Task: estimate the r²SCAN result for monoclinic Li2MgSe4Sn in P2/m.
Answer: lowest optical phonon at the zone centre (negative if imaginary) 63.75 cm⁻¹

Task: estimate the MACE-MPA-0 (machine-learned potential) result for hexagonal CuNiSb2Sr2 in P-6m2 ((0001)-plane biaxial strain: +2.4%).
Answer: lowest optical phonon at the zone centre (negative if imaginary) 62.44 cm⁻¹

Q: What does PET-OMat-S (machine-learned potential) give for O2PdRh delafossite?
A: The lowest optical phonon at the zone centre (negative if imaginary) is 133.4 cm⁻¹.

Q: What does PET-OMat-S (machine-learned potential) give for rock salt BaTe (+3% biaxial strain in (110), no Poisson relaxation)?
A: The lowest optical phonon at the zone centre (negative if imaginary) is 67.48 cm⁻¹.